First-principles data

DFT-r2SCAN run on Mo substituting for Cu at the Σ5 (310)[001] symmetric tilt grain boundary in θ-CuAl2, with 1.1 solute atoms per square nanometre (remark: may include another fault beside the boundary; a lower, rearranged form isn't counted) finished: shortest Mo–Al interatomic distance = 2.59 angstrom, shortest Mo–Cu interatomic distance = 2.60 angstrom, increase in normal expansion over the pure, solute-free grain boundary = 0.05 angstrom
harmonic transition-state theory on optB88-vdW//rev-vdW-DF2 run on I loss from TaNI3* to give TaNI2* and I* on the N-terminated (10-11) facet of epsilon-TaN (remark: the same calculation in rev-vdW-DF2 missed its lab check on barriers; the saddle has no imaginary mode on a rigid slab) finished: log10 of the forward rate constant in s⁻¹ at 200 °C = 12.2, log10 of the forward rate constant in s⁻¹ at 300 °C = 12.2, log10 of the forward rate constant in s⁻¹ at 400 °C = 12.2, log10 of the reverse rate constant in s⁻¹ at 300 °C, per site at unit coverages = 6.7
r2SCAN+rVV10 run on isolated slab with 6 metal-atom layers built from bulk P42/nmc Hf0.5Zr0.5O2 in the (101) orientation, indexed on a 3.6 × 3.6 × 5.2 Å cell, Hf and Zr in alternate planes, bare, doped with 1 Y for Hf and 1 interstitial H per 45 Å² cell, dopants in the outermost cation layer (remark: not checked against measurements) finished: energy of solution with bixbyite Y2O3 and H2O as reactants and monoclinic HfO2 as product = -2.038 eV per Y, Δ(E_vac,near − E_vac,far) on doping (faces near to and far from the dopants) = -1.33 eV
r2SCAN on HSE06 geometries run on diamond-cubic Ge in Fd-3m, interstitial Mn, at the measured lattice, charge +2, spin 5/2, about Td symmetry, nucleus: Ge with 4 Ge at 2.44 to 2.45 Å, 5.02 Å from the atom with the most spin, mean of 4 alike finished: ∫(ρ↑ − ρ↓) dV over the atom's Voronoi cell = 0.020 electrons
LAK on r2SCAN geometries run on indium zinc oxide (amorphous, 5 In per 1 Zn), O atom (bonded to 3 In and 1 Zn; 3.11 Å from the defect) at an O vacancy holding one H (charge -1; as H on metal; the missing O was bonded to 3 In; nearest metals In at 1.7 Å, In at 1.9 Å, In at 2.3 Å, Zn at 3.0 Å and In at 3.8 Å) (remark: such values missed their lab check; a learned potential made the glass; it may ionize in a larger cell; metals trap two of the electrons, and in HSE06 such forms are almost never as stable as charge +1) finished: NQCC C_Q for ¹⁷O = 0.86 MHz
RPBE at r2SCAN's lattice run on tetragonal SrTiO3 in I4/mcm, H–vacancy complex (H_i–V_O), q = +1, point group Cs, approximately C_2v (remark: the perfect host has unstable modes in r2SCAN; the H fills the vacancy) finished: ⟨d(H–Ti)⟩ (defect H, 2 neighbors, 70-site cell, 1 k-point) = 2.045 angstrom
DFT (LDA) run on a bilayer of HfSSe (Se-Hf-S from the bottom) on HfSe2 in AbC BaC stacking, sites lettered from the bottom, anions in capitals, strained to a common lattice (remark: not checked against measurements) finished: relative stacking energy (AbC AcB set to zero) = 3.48 meV per unit cell, van der Waals gap (distance between facing atomic planes) = 2.981 angstrom, Δφ (electrostatic potential in vacuum, above minus below) = -59.5 mV, frequency of the shearing vibration between rigid layers = 12.3 cm-1, rigid-layer breathing mode frequency = 29.7 cm-1
DFT-r2SCAN run on vacant O site near the interface of the HfO2/SiO2 stack on the (001) face of Si, 1.8 Å deep in a-HfO2, measured from interface 3, the 2nd SiO2/HfO2 interface, 3-fold Hf-coordinated site (remark: one site in one model; the glass itself may hold the carrier; a lower structure may be missing; the same calculation in HSE06 missed its lab check) finished: thermodynamic transition level ε(+2/+1) relative to the Si valence band maximum = 0.65 eV